First-principles data

1. trigonal Ca2PbI6 (#162): MACE-MPA-0+D3(BJ) (machine-learned potential) lowest optical phonon at the zone centre (negative if imaginary) 25.72 cm⁻¹
2. AuCoS2 (P63/mmc), (11-20) surface, 5.0 Å film: HSEsol computed band gap 0.6 eV
3. rhombohedral Cd3Hg2Se5 (11-20) surface (#160), 4.3 Å slab: PBEsol ionization potential 5.5 eV
4. BaAg3Te3 (R-3), neutral Ba vacancy, 28-atom cell, from the pure elements: r2SCAN+SOC (remark: doubtful: it includes the strain energy of another functional's geometry) defect formation energy 5.1 eV